{"compound": "Mo3Si", "space_group": "Pm-3n", "system": "dissolved Cu, rich limits set by the pure elements or spontaneous vacancies, ignoring other compounds", "method": "RPBE on r2SCAN geometries", "remark": "not checked against measurements", "equilibrium interstitial diffusion activation energy Q in the Mo-rich limit, measured from its lowest-energy site [eV]": 5.80, "equilibrium interstitial diffusion activation energy Q in the Si-rich limit, measured from its lowest-energy site [eV]": 4.58}
{"compound": "Ni₂Si", "space_group": "Pnma", "system": "zinc impurity atoms dissolved, rich limits set by the pure elements or spontaneous vacancies, ignoring other compounds", "method": "PBEsol on r2SCAN geometries", "remark": "not checked against measurements", "equilibrium interstitial diffusion activation energy Q in the Ni-rich limit, measured from its lowest-energy site [eV]": 5.57, "equilibrium interstitial diffusion activation energy Q in the Si-rich limit, measured from its lowest-energy site [eV]": 4.39}
{"compound": "IrSi", "space_group": "Pnma", "system": "aluminum impurity atoms dissolved, rich limits set by the pure elements or spontaneous vacancies, ignoring other compounds", "method": "optB86b-vdW on r2SCAN geometries", "remark": "not checked against measurements", "equilibrium interstitial diffusion activation energy Q in the Ir-rich limit, measured from its lowest-energy site [eV]": 2.82, "equilibrium interstitial diffusion activation energy Q in the Si-rich limit, measured from its lowest-energy site [eV]": 2.73}